Crystal & Symmetry & System & Method & Remark & Substitution energy [eV] \\
\hline
infinite-layer SrCuO$_2$ & P4/mmm, #123 & substitutional chromium impurity at the copper site, site fraction 1/8 & DFT (PBEsol) & doubtful & -1.80 \\